Computed values

LAK on r2SCAN geometries gives an O atom (neighbours Zn at 1.87 Å (which has 4 O), In at 2.04 Å (5 O), In at 2.10 Å (4 O); 2.84 Å from the defect) at interstitial H (charge -1; as H on metal; nearest metals In at 1.7 Å, Ga at 2.8 Å, Ga at 3.5 Å and Zn at 3.7 Å) in low-density non-crystalline InGaZnO₄ (mass density 4.75 g/cm³) (remark: such values missed their lab check; a learned potential made the glass; usually not the lowest form at this charge) a NQCC C_Q for ¹⁷O of 3.88 MHz and a quadrupole asymmetry parameter η of 0.22.